compound & symmetry & case & method & result \\
\hline
tetragonal Mg₂Pd₉W & P4/mmm, no. 123 & (001) face & the study of adsorption in HSE06 (starting from r2SCAN's structures) & HSE06 ΔE_ads(C) 2.605 eV; HSE06 adsorption energy of CH₃ 1.02 eV; HSE06 adsorption energy difference E_ads(C) − E_ads(CH₃) 1.58 eV \\
orthorhombic CuPdY & Cmcm, no. 63 & (130) face & the study of adsorption in HSE06 (starting from r2SCAN's structures) & HSE06 ΔE_ads(C) 3.122 eV; HSE06 adsorption energy of CH₃ 0.59 eV; HSE06 adsorption energy difference E_ads(C) − E_ads(CH₃) 2.53 eV \\
monoclinic Mg₂MnNb₂O₈ & C2/c, no. 15 & (100) face & the study of adsorption in HSE06 (starting from r2SCAN's structures) & HSE06 ΔE_ads(C) 7.10 eV \\